Crystal; Symmetry; Functional; Remark; HfSi₂–ZrSi₂ mixing energy (Cmcm endmembers as reference) [meV/atom]
HfZr3Si8; Cm; rSCAN; doubtful: it includes the strain energy of another functional's geometry; -0.031